Simulation summary

crystal; symmetry; case; method; substitution energy [eV]
Sc5Si3; No. 193; Mg_Sc (15-fold site), sublattice concentration 1/20; PBEsol; 1.1